{"formula": "Sr3In3Ge2TaO14", "sg": "P321, no. 150", "xc": "r²SCAN", "remark": "doubtful", "directional harmonic mean hole mass ⟨1/m_h*⟩⁻¹ [m₀]": 4.536}
{"formula": "TiPt2S3Se3", "sg": "R3, no. 146", "xc": "PBEsol", "remark": "doubtful: it includes the strain energy of another functional's geometry", "enthalpy of formation [eV/atom]": -0.64}
{"formula": "SiO2", "sg": "P6_322, no. 182", "case": "[1-100] axis strained by -3%, remaining dimensions unchanged", "xc": "MACE-MPA-0 (machine-learned potential)", "strain energy per atom [meV per atom]": 2.815, "axial stress under uniaxial loading (tensile positive) [GPa]": -2.114}
{"formula": "Ba2Ga2O5", "sg": "Imma, no. 74", "xc": "MACE-MPA-0 (machine-learned potential)", "remark": "without LO-TO splitting", "highest-frequency Γ mode without LO–TO splitting [cm⁻¹]": 816}